Calculated properties

gaseous SnH2(NH2)⁺, singlet, cation of: amidodihydridotin by ωB97X-D3(BJ) -> Sn(center)–H(ligand) distance 1.671 Å, Sn–N separation 1.918 Å, angle subtended at Sn by two H atoms 129 °, angle subtended at Sn by H and N 116 °
gaseous SnH2(OH)⁺, singlet, cation of: dihydrido(hydroxo)tin by ωB97X-D3(BJ) -> Sn(center)–H(ligand) distance 1.669 Å, Sn–O separation 1.889 Å, angle subtended at Sn by two H atoms 132 °, minimum H-Sn-O angle 110 °, θ_max(H–Sn–O) 118 °
gaseous SnH2(CF3), name: dihydrido(trifluoromethyl)tin by ωB97X-D3(BJ) -> Sn(center)–H(ligand) distance 1.709 Å, Sn–C separation 2.208 Å, angle subtended at Sn by C and H 106 °, angle subtended at Sn by two H atoms 111 °
ligand redistribution SnCl2(g) + Si2H6(g) → SnHCl(g) + SiH3SiH2Cl(g) by ωB97X-D3(BJ) -> distance between the newly bonded Sn and H atoms in the first product 1.77 Å, Sn-H Mayer BO (bond formed, product 1) 0.96, Sn Hirshfeld charge (first product) 0.39 e, r(Si–Cl) for the bond formed in the second product 2.06 Å, MBO of the newly formed Si–Cl bond in product 2 1.11, Hirshfeld atomic charge of silicon at the reaction centre in the second product 0.25 e
gaseous SnH3(OSiMe3)⁺, doublet, cation of: trihydrido(trimethylsiloxo)tin by ωB97X-D3(BJ) -> Sn(center)–H(ligand) distance 1.689 Å, Sn–O separation 2.026 Å, narrowest H–Sn–H angle 115 °, largest angle subtended at Sn by two H atoms 117 °, minimum H-Sn-O angle 101 °, θ_max(H–Sn–O) 102 °
gaseous SnH(OH)3, name: hydridotrihydroxotin by ωB97X-D3(BJ) -> Sn(center)–H(ligand) distance 1.684 Å, Sn(center)–O(ligand) distance 1.952 Å, angle subtended at Sn by H and O 112 °, angle subtended at Sn by two O atoms 107 °
ligand redistribution Sn(CH3)4(g) + AlH3(g) → SnH(CH3)3(g) + AlH2(CH3)(g) by ωB97X-D3(BJ) -> distance between the newly bonded Sn and H atoms in the first product 1.72 Å, Sn-H Mayer BO (bond formed, product 1) 0.93, Sn Hirshfeld charge (first product) 0.47 e, r(Al–C) for the bond formed in the second product 1.95 Å, MBO of the newly formed Al–C bond in product 2 1.07, Hirshfeld charge of the aluminum atom in the second product 0.52 e
gaseous SnH2Me, name: dihydrido(methyl)tin by ωB97X-D3(BJ) -> Sn(center)–H(ligand) distance 1.718 Å, Sn–C separation 2.146 Å, angle subtended at Sn by C and H 109 °, angle subtended at Sn by two H atoms 108 °
gaseous SnH3(NHtBu), name: (tert-butylamido)trihydridotin by ωB97X-D3(BJ) -> Sn(center)–H(ligand) distance 1.705 Å, Sn–N separation 2.021 Å, narrowest H–Sn–H angle 109 °, largest angle subtended at Sn by two H atoms 111 °, minimum H-Sn-N angle 105 °, θ_max(H–Sn–N) 113 °
gaseous SnHBr3 by PBE0-D3(BJ) -> coordination bond length Sn-H, central atom to ligand 1.698 Å, coordination bond length Sn-Br, central atom to ligand 2.454 Å, partial charge on the central Sn from IAO population analysis 0.97 e, q(Sn) of the central atom from Bader analysis 1.69 e
gaseous SnH3(CF3) by PBE0-D3(BJ) -> coordination bond length Sn-H, central atom to ligand 1.701 Å, coordination bond length Sn-C, central atom to ligand 2.206 Å, partial charge on the central Sn from IAO population analysis 0.67 e, q(Sn) of the central atom from Bader analysis 1.45 e
gaseous SnH(NMe2)⁺, doublet, cation of: (dimethylamido)hydridotin by ωB97X-D3(BJ) -> Sn(center)–H(ligand) distance 1.753 Å, Sn–N separation 2.215 Å, angle subtended at Sn by H and N 86 °